{"formula": "AgLiCdO2", "sg": "C2/m", "xc": "r²SCAN", "avg. NN distance at the Ag site (8 neighbors) [Å]": 2.686}
{"formula": "Sr2Mg2Ag2Si3Ge", "sg": "C2", "xc": "r²SCAN", "avg. NN distance at the Ag site (8 neighbors) [Å]": 2.901}